amorphous HfO2 with 6.7 OH groups/nm², surface Hf atom (bonded to 6 O, and to N of the adsorbate; 3.2 Å below the adsorbate-free surface's top heavy atom) beside intact adsorbed SiMe2(NMe2)2, at a coverage of 0.84/nm² | r2SCAN ΔSCF on r2SCAN+rVV10 geometries (remark: its lab check passed, but had no case like this; one small patch, and a learned potential made the glass; its calibration, in a metal, may not carry over; less sure for a transition metal in a compound) | Hf 4f7/2 core-level binding energy (CLBE, from the surface's pre-adsorption vacuum level, aligned to one measured peak) 20.80 eV